Crystal; Symmetry; Method; Longitudinal speed of sound in a polycrystal [km/s]; Transverse speed of sound in a polycrystal [km/s]; Elastic Debye temperature [K]
ErNiAs; F-43m; PET-OMat-S (machine-learned potential); 4.685; 2.668; 334.1